Simulation summary

* Li2ZrF6 (C2/c): r²SCAN formation energy -3.65 eV per atom
* Rb2YNp3O12 (P-1): r2SCAN+U formation energy -2.86 eV per atom
* C16H12FeO2Se (P-1): r2SCAN+rVV10 formation energy -0.04 eV per atom
* Ca3CuZn2 (Pnma): r²SCAN formation energy -0.20 eV per atom
* SrFeIrAs2 (I-4m2): r²SCAN formation energy -0.63 eV per atom
* Ta2VRh5 (Pbam): r²SCAN formation energy -0.58 eV per atom
* Na2CuNiF6 (P21/c): r2SCAN+U formation energy -2.46 eV per atom
* MoNi14Cu (P4/mmm): r²SCAN formation energy 0.03 eV per atom
* cubic K2MnF6: r2SCAN+U formation energy -2.93 eV per atom
* Pt3Sb2 (Ibam): r²SCAN formation energy -0.38 eV per atom
* C6H4AgNO2 (P21/c): r2SCAN+rVV10 formation energy -0.22 eV per atom
* FrNd(SO4)2 (P-3): r²SCAN formation energy -2.21 eV per atom
* YNiSi2 (R-3m): r²SCAN formation energy -0.80 eV per atom
* LaMg2Co9 (R-3m): r²SCAN formation energy 0.04 eV per atom
* SrMnHfN3 (P21/m): r²SCAN formation energy -1.18 eV per atom
* C4H4N6O5 (P21/c): r2SCAN+rVV10 formation energy -0.18 eV per atom
* CaRhP (P213): r²SCAN formation energy -1.16 eV per atom
* UO2I (Cmcm): r2SCAN+rVV10 formation energy -2.81 eV per atom
* Li2AgSb (F-43m): r²SCAN formation energy -0.51 eV per atom
* MgFe2Mo2O8Cl2 (C2/m): r2SCAN+U formation energy -1.93 eV per atom
* Ac(CN2)I (P21/m): r²SCAN formation energy -1.17 eV per atom
* EuSi2 (P6/mmm): r²SCAN formation energy -0.53 eV per atom
* Rb3Pr2SmO6 (C2/m): r²SCAN formation energy -2.78 eV per atom
* KPbPuCl6 (P42nm): r2SCAN+U formation energy -2.03 eV per atom
* PbYbCuSe3 (Cmcm): r²SCAN formation energy -1.07 eV per atom
* CuZnGa2 (P21/m): r²SCAN formation energy 0.01 eV per atom
* C16H9N3O2S2 (P21): r2SCAN+rVV10 formation energy 0.06 eV per atom
* CaNbRh (P4/nmm): r2SCAN+rVV10 formation energy -0.30 eV per atom
* Sr3Ga2Al3 (P63/mmc): r²SCAN formation energy -0.43 eV per atom
* Ag2Cr2SnS6 (C2/m): r²SCAN formation energy -0.66 eV per atom
* Ru2AlGe (Fm-3m): r²SCAN formation energy -0.51 eV per atom
* Sr3Pt2Au2Ge4 (Immm): r²SCAN formation energy -0.79 eV per atom